Simulation summary

[r²SCAN+rVV10] Mn2Bi2O3S2 [I4/mmm]: bulk modulus B = 97 GPa
[r²SCAN] Mn4GeSe2 [P-3m1]: bulk modulus B = 25 GPa
[r²SCAN+rVV10] BiNiO2F [Cc]: bulk modulus B = 99 GPa
[r²SCAN] Ru18Fe2Ti9B8 [P4/mbm]: bulk modulus B = 260 GPa
[r²SCAN+rVV10] Ca2SnS4 [Pmn21]: bulk modulus B = 38 GPa
[r²SCAN] TaZrN3 [R3c]: bulk modulus B = 241 GPa
[r²SCAN+rVV10] LiGaBr4 [P21/c]: bulk modulus B = 14 GPa
[r²SCAN+rVV10] AlAsF6 [R-3]: bulk modulus B = 41 GPa
[r²SCAN] Nb2Ba3O7 [I4/mmm]: bulk modulus B = 142 GPa
[r²SCAN] UCr2O6 [P-31m]: bulk modulus B = 221 GPa
[r²SCAN+U] MoLa3O6 [R-3]: bulk modulus B = 124 GPa
[r²SCAN] RhNi3MnMg3 [R-3m]: bulk modulus B = 116 GPa